Simulation summary

[GGA-PBEsol] monoclinic HfMoAs₄ (hafnium molybdenum arsenide) (#8), (010)-oriented surface, 5.0 Å slab: mean nearest-neighbor separation = 2.532 Å, z_max − z_min of the slab's atomic positions = 3.648 Å, minimum interatomic distance = 2.453 Å
[GGA-PBE] hexagonal Y₂OTe₂ (#187), (112̄0)-oriented surface, 6.0 Å slab: mean nearest-neighbor separation = 2.599 Å, z_max − z_min of the slab's atomic positions = 4.704 Å, minimum interatomic distance = 2.001 Å
[r²SCAN] orthorhombic InGaAlAs₃ (indium gallium aluminum arsenide) (#44), (010)-oriented surface, 10.3 Å slab: mean nearest-neighbor separation = 2.479 Å, z_max − z_min of the slab's atomic positions = 8.865 Å, minimum interatomic distance = 2.412 Å
[GGA-PBEsol] Ti (Fm-3m), (110) surface, 8.6 Å film: mean nearest-neighbor separation = 2.750 Å, z_max − z_min of the slab's atomic positions = 6.905 Å, minimum interatomic distance = 2.721 Å
[GGA-PBEsol] ferroelectric orthorhombic HfO₂, (100)-oriented surface, 5.2 Å slab: mean nearest-neighbor separation = 1.987 Å, z_max − z_min of the slab's atomic positions = 4.476 Å, minimum interatomic distance = 1.983 Å
[GGA-PBEsol] tetragonal Co-Pt-Al compound Co₂PtAl (#139), (100)-oriented surface, 3.6 Å slab: mean nearest-neighbor separation = 2.409 Å, z_max − z_min of the slab's atomic positions = 1.922 Å, minimum interatomic distance = 2.345 Å
[GGA-PBE] face-centered cubic Pt, (001)-oriented surface, 13.9 Å slab: mean nearest-neighbor separation = 2.784 Å, z_max − z_min of the slab's atomic positions = 11.80 Å, minimum interatomic distance = 2.770 Å
[GGA-PBE] hexagonal Co-Ag compound CoAg (#187), (112̄0)-oriented surface, 8.1 Å slab: mean nearest-neighbor separation = 2.478 Å, z_max − z_min of the slab's atomic positions = 7.259 Å, minimum interatomic distance = 2.236 Å
[PBE+D3(BJ)] rhombohedral YCl (yttrium chloride) (#166), two-dimensional crystal, 2L: mean nearest-neighbor separation = 2.763 Å, geometric thickness (center to center of the outermost atoms) = 15.72 Å, mean interlayer spacing ⟨d⟩ = 9.360 Å
[GGA-PBEsol] orthorhombic Sc₂AlN₃ (scandium aluminum nitride) (#71), (001)-oriented surface, 13.7 Å slab: mean nearest-neighbor separation = 2.093 Å, z_max − z_min of the slab's atomic positions = 12.00 Å, minimum interatomic distance = 1.969 Å
[GGA-PBEsol] BiSb3 (R3m), (11-20) surface, 8.8 Å film: mean nearest-neighbor separation = 2.920 Å, z_max − z_min of the slab's atomic positions = 6.984 Å, minimum interatomic distance = 2.881 Å
[GGA-PBEsol] orthorhombic W₂CoB₂ (tungsten cobalt boride) (#71), (100)-oriented surface, 9.5 Å slab: mean nearest-neighbor separation = 2.048 Å, z_max − z_min of the slab's atomic positions = 7.886 Å, minimum interatomic distance = 1.755 Å
[PBE+D3(BJ)] monoclinic HfSnS₂Se₂ (#10), two-dimensional crystal, 2L: mean nearest-neighbor separation = 2.603 Å, geometric thickness (center to center of the outermost atoms) = 9.331 Å, mean interlayer spacing ⟨d⟩ = 6.040 Å
[GGA-PBE] monoclinic Ta-W-Mo compound Ta₂WMo₂ (#12), (100)-oriented surface, 13.1 Å slab: mean nearest-neighbor separation = 2.664 Å, z_max − z_min of the slab's atomic positions = 11.42 Å, minimum interatomic distance = 2.555 Å
[GGA-PBEsol] trigonal ordered In₀.₅Ga₀.₅Sb (#156), (112̄0)-oriented surface, 4.5 Å slab: mean nearest-neighbor separation = 2.647 Å, z_max − z_min of the slab's atomic positions = 3.033 Å, minimum interatomic distance = 2.603 Å
[PBE+D3(BJ)] Nb2S3Te (Pmn21), sheet, 4 layers: mean nearest-neighbor separation = 2.513 Å, geometric thickness (center to center of the outermost atoms) = 22.82 Å, mean interlayer spacing ⟨d⟩ = 6.394 Å
[GGA-PBEsol] rhombohedral Ni₃C, (101̄0)-oriented surface, 6.5 Å slab: mean nearest-neighbor separation = 1.816 Å, z_max − z_min of the slab's atomic positions = 5.191 Å, minimum interatomic distance = 1.759 Å
[GGA-PBE] TaNbCN (R3m), (11-20) surface, 7.9 Å film: mean nearest-neighbor separation = 2.097 Å, z_max − z_min of the slab's atomic positions = 6.389 Å, minimum interatomic distance = 2.043 Å
[GGA-PBE] NbN (niobium nitride), (112̄0)-oriented film, ~9 Å thick, outermost Nb replaced by Zr: mean nearest-neighbor separation = 2.181 Å, geometric thickness (center to center of the outermost atoms) = 7.435 Å, nearest-neighbour separation between a substitutional atom and the host film = 2.119 Å
[GGA-PBE] tetragonal Mn-Fe-Ni compound MnFeNi₂ (#119), (100)-oriented surface, 7.1 Å slab: mean nearest-neighbor separation = 2.455 Å, z_max − z_min of the slab's atomic positions = 5.570 Å, minimum interatomic distance = 2.414 Å
[GGA-PBE] tetragonal Ge₂Si₅C (#82), (100)-oriented surface, 13.2 Å slab: mean nearest-neighbor separation = 2.126 Å, z_max − z_min of the slab's atomic positions = 11.61 Å, minimum interatomic distance = 1.920 Å
[GGA-PBEsol] tetragonal CuVOTe (#129), (100)-oriented surface, 7.2 Å slab: mean nearest-neighbor separation = 2.169 Å, z_max − z_min of the slab's atomic positions = 5.662 Å, minimum interatomic distance = 1.899 Å
[GGA-PBEsol] rhombohedral ordered Mg₀.₅Zn₀.₅O (#166), (112̄0)-oriented surface, 4.5 Å slab: mean nearest-neighbor separation = 2.006 Å, z_max − z_min of the slab's atomic positions = 2.928 Å, minimum interatomic distance = 1.988 Å
[PBE+D3(BJ)] HfSTe (P63mc), sheet, 2 layers: mean nearest-neighbor separation = 2.665 Å, geometric thickness (center to center of the outermost atoms) = 9.910 Å, mean interlayer spacing ⟨d⟩ = 6.505 Å